First-principles data

- zinc-blende AsGa (space group F-43m, #216), defect pair of a missing As atom and Si incorporated on the Ga sublattice, total magnetization (μB): 0 for q = 0, 1 for q = -1: DFT-HSE06 (remark: the same atoms are lower as another defect; other motions may carry the capture; one vibration describes it poorly; such barriers missed their lab check, and real ones can be far lower) Marcus hole-capture barrier, q = -1 0.29 eV
- isolated neutral Ni–Lu diatomic system, different orbitals for different spins, lowest state found: scalar-relativistic r2SCAN 2M_S at R = 0.7 Å 3, 2M_S at R = 0.8 Å 3, 2M_S at R = 0.9 Å 1, 2M_S at R = 1 Å 1, 2M_S at R = 1.1 Å 1, 2M_S at R = 1.2 Å 1